LC-ωPBE-D3(BJ)/SMD//B3LYP-D4 gives the aqueous scission of the silicon–nitrogen bond in Si(NH2)3-N(CH3)SiH3 (a molecular model for SiCN) by HF in the presence of H3O⁺ (extra explicit H2O: 3, etchant: 1 mol/L, preassociated, mechanism: associative) (remark: this method missed its lab check; in ωB97M-V/SMD it lies below a neighboring minimum, so is no barrier from that side) a ΔG(TS5) vs. separated reactants (H transfer, 25 °C) of -132.3 kJ mol⁻¹.
r2SCAN+rVV10//rev-vdW-DF2 predicts that Mo((CH3)3CN)2Cl2 adsorbed on Mo(110) precovered with 11.4 Si per nm² (simulation cell of 1.75 nm² in the surface plane) (remark: the same calculation in rev-vdW-DF2 missed its lab check on clean surfaces; the surface itself rearranges; an adsorbed state may be short-lived; it may split as it lands; the clean surface was searched harder than the layer) has an E_ads − E_ads(clean surface), positive if weaker of 3.08 eV.
rev-vdW-DF2 gives the reaction NH* → H* + N* on Al/Cu-terminated θ-CuAl2(101) (remark: this method missed its lab check) an Ea from the adsorbed reactant of 1.30 eV.
HSE06 predicts that a pair made of a N antisite on the B site and a B vacancy defect in h-boron nitride (at the measured lattice, charge +1, spin 1, about C2v symmetry, nucleus: N with 3 B at 1.42 to 1.44 Å, 2.91 Å from the atom with the most spin, mean of 2 alike) has an isotropic ¹⁴N hfcc of 0.44 MHz, a ¹⁴N anisotropic hyperfine constant b (A∥ = a + 2b) of 0.69 MHz, a ¹⁴N NQCC of -0.13 MHz, an electric field gradient asymmetry parameter of 0.82, a net unpaired spin inside the atomic Voronoi polyhedron of 0.025 electrons and a spin-up minus spin-down s occupation in the atom's PAW sphere of 0.001 electrons.
r2SCAN on HSE06 geometries gives a pair made of substitutional B on the Mg site and substitutional Sc on the Mg site in B1 magnesium monoxide (charge -1, spin 1/2, about Cs symmetry, nucleus: Mg with 6 O at 2.01 to 2.40 Å and 1 B at 2.33 Å, 2.33 Å from the atom with the most spin, mean of 2 alike) a ²⁵Mg quadrupolar coupling constant CQ of -2.72 MHz and a net unpaired spin inside the atomic Voronoi polyhedron of 0.020 electrons.
r2SCAN molecular dynamics predicts that one impact of a neutral 25 eV Cl atom on Si(100)-2×1 fully covered by Br-Si-Si-Br dimers (vertical incidence, aimed 0.1 Å from the highest Si, line passing 0.77 Å from an Br at z = +2.1 Å and 0.10 Å from an Si at z = 0 (z up from the top), slab 0 K) (remark: one trajectory, not a mean) has a largest depth attained by Cl along the inward normal from the uppermost host atom (negative above it) of -2.85 Å, a closest-approach distance r_min of the projectile to any bromine atom of 1.50 Å, a closest-approach distance r_min of the projectile to any silicon atom of 3.02 Å, a peak recoil kinetic energy of any single Si atom in the slab of 1.10 eV and a peak recoil kinetic energy of any single Br atom in the slab of 12.75 eV.
PBEsol predicts that calcium-doped tetragonal Hf0.75Zr0.25O2 (space group P42/nmc) with Ca on 6.25% of its cation sites and compensating vacancies on 3.12% of its O sites (0 GPa, Hf23Zr7Ca2O62 quasirandom supercell, single configuration) (remark: not checked against measurements; the tetragonal cell is distorted, and is tetragonal only on average) has a mean optical dielectric constant of 5.11.
HSE06 gives an Al atom (bonded to 4 O at 1.75 to 1.83 Å; 2.4 Å from the defect's centre; 2.3 Å into the amorphous Al2O3 from the interface) at an O vacancy with added 2 H (charge +2; 0.6 Å into the amorphous Al2O3 from the interface) in a stack of amorphous Al2O3 on β-Ga2O3(-201) (remark: one small model of the interface; the glass has partly ordered; atoms move off their sites) an Al IAO charge (ground state) of 1.30 e.